pristine Mo(110), one impact of a neutral 5 eV H atom, normal incidence, impact parameters 0.87 Å to top-layer Mo and 0.84 Å to Mo at depth 2.1 Å, slab at 0 K, depth measured from the topmost host atom, positive inward by r2SCAN molecular dynamics (remark: the total energy wasn't well conserved; one trajectory, not a mean; leaves out the loss to the electrons, which may be larger) → projectile kinetic energy Ek at time 9.5 fs 5.94 eV, projectile kinetic energy Ek at time 11.5 fs 3.88 eV, projectile kinetic energy Ek at time 17.2 fs 5.90 eV, projectile kinetic energy Ek at time 22.3 fs 6.77 eV, projectile kinetic energy Ek at time 28 fs 5.16 eV, projectile kinetic energy Ek at time 34.1 fs 4.77 eV
one Rh atom on free-standing monolayer 1H-MoS2 with a vacancy of one Mo and three of its S neighbours (cut from the upper face) by r2SCAN+rVV10 (remark: not checked against measurements; the top is a crossing of two electronic states; assumes that the spin changes freely; leaving the opening costs more) → ΔE‡ for downward passage through the sheet, relative to the landing site on the upper face 0.15 eV, through-layer migration barrier for an atom landing on the lower face, relative to its landing site 0.10 eV
elementary step *Al(CH3CH(CH2)CH3) + *H → *Al + *CH3CH(CH3)CH3 on the Al/Co termination of CoAl(110) by rev-vdW-DF2 (remark: this method missed its lab check) → activation energy Ea (reference: reactants adsorbed separately) 1.88 eV
α-Al2O3, Mg–F complex (Mg_Al–F_O), charge 0, atom: O with 3 Al at 1.81 to 1.94 Å and 1 Mg at 1.93 Å, 1.9 Å from the defect by PBEsol ΔSCF on r2SCAN geometries (remark: such values missed their lab check) → O 1s core-level shift (CLS) referenced to the ideal bulk crystal -0.47 eV
Hf2Si (I4/mcm), hop of a host Si atom into an adjacent Si vacancy, 2.59 Å hop along (0, 0, -0.5) in fractional coordinates by PBEsol + a wind-force scattering model (remark: the same calculation in r2SCAN missed its lab check; the scattering model may not suit this case; its sign is often wrong in transition metals) → electron-wind parameter K = ρZ_wind for I ∥ jump vector, counted negative when the wind drives the atom along the electron flow 340 micro-ohm cm
Ir(111)-(2×2)-O (θ = 1/4, fcc sites), C atom (bonded to 2 H and 2 C; 2.5 Å above the adsorbate-free surface's top heavy atom) of intact adsorbed Ru(EtCp)2, θ = 0.98 nm⁻² by r2SCAN on r2SCAN+rVV10 geometries (remark: partly dissociated, with a bond stretched by over 18%) → ground-state Bader charge of C 0.11 e
an O vacancy with added Se near the interface of amorphous Al2O3 on amorphous InGaZnO4, 0.6 Å into the amorphous Al2O3 from interface 1 by HISS (remark: one site in one model; a lower structure may be missing; includes a wider rearrangement of the stack; not checked against measurements) → Eb(Se) at constant q = +2 (vs. free Se atom, Eb > 0 means bound) -0.05 eV, energy required to remove the Se atom to a free atom, with the Fermi level at the CBM of amorphous InGaZnO4 1.42 eV
amorphous In-Ga-Zn-O (In:Ga:Zn = 1:3:6), O atom (bonded to 1 In and 3 Zn; 3.40 Å from the defect) at an O vacancy holding one H (charge +1; as H on metal; the missing O was bonded to 1 In, 1 Ga and 2 Zn; nearest metals Ga at 1.9 Å, Zn at 2.0 Å, Zn at 2.4 Å, In at 2.8 Å and Zn at 3.6 Å) by LAK on r2SCAN geometries (remark: such values missed their lab check; a learned potential made the glass) → ¹⁷O quadrupole coupling C_Q (eQV_zz/h) 3.48 MHz